Calculated properties

With r²SCAN ΔSCF, we obtain for the ($\mathrm{V_{O}}$–$\mathrm{Ge_{Y}}$) defect complex in cubic Y$_{2}$O$_{3}$ (space group #206) (charge +3, on the Y site with 6 O at 2.25 to 2.33 Å, atom: O with 1 Ge at 1.81 Å and 3 Y at 2.37 to 2.72 Å, 1.8 Å from the defect) (remark: such values missed their lab check) a core-level O 1s binding-energy shift (relative to the perfect crystal) of 1.89 eV, an initial-state part of the O 1s shift (relative to the perfect crystal) of 1.94 eV and a final-state (screening) part of the O 1s shift (relative to the perfect crystal) of -0.05 eV. Calculations on an O atom (neighbours Ga at 1.85 Å (which has 4 O), Ga at 1.88 Å (4 O), Ga at 1.97 Å (5 O); 2.89 Å from the defect) at interstitial H (charge -1; as H on metal; nearest metals Ga at 1.7 Å, In at 1.9 Å, Ga at 3.0 Å, Ga at 3.3 Å and In at 3.3 Å) in amorphous InGaO_x (In/Ga = 1/2) with HSE06 ΔSCF on r²SCAN geometries (remark: not checked against measurements; a learned potential made the glass; usually not the lowest form at this charge; without the cell's charged background, about 0.2 eV higher per unit of positive charge) yield a core-level O 1s binding-energy shift (relative to its element's mean in the defect-free film) of 0.43 eV. With LAK ΔSCF on r²SCAN geometries, we obtain for an O atom (of a hydroxyl; neighbours Ga at 2.08 Å (which has 5 O), Ga at 2.12 Å (5 O), In at 2.28 Å (3 O); H at 0.974 Å; 0.97 Å from the defect) at interstitial H (charge -1; as a hydroxyl; nearest metals Ga at 2.4 Å, Ga at 2.5 Å, In at 2.5 Å, Ga at 3.3 Å and Ga at 3.5 Å) in amorphous 1:4:1 indium-gallium-zinc oxide (remark: a learned potential made the glass; the structure isn't a minimum in HSE06; metals trap two of the electrons, and in HSE06 such forms are almost never as stable as charge +1; includes a lasting rearrangement of the glass; without the cell's charged background, about 0.2 eV higher per unit of positive charge) a core-level O 1s binding-energy shift (relative to its element's mean in the defect-free film) of 1.43 eV. With HSE06 ΔSCF on r²SCAN+rVV10 geometries, we obtain for a surface O atom (bonded to 3 La, and to Hf of the adsorbate; 0.4 Å above the adsorbate-free surface's top heavy atom) beside intact adsorbed HfCl4 on pristine hexagonal La$_{2}$O$_{3}$(0001) (coverage 0.83 × 10¹⁴ cm⁻²) (remark: its lab check passed, but had no case like this; the substrate's O line converged slowly; a little less sure, as it converged slowly) a core-level O 1s binding-energy shift (relative to the substrate's own line) of 2.06 eV.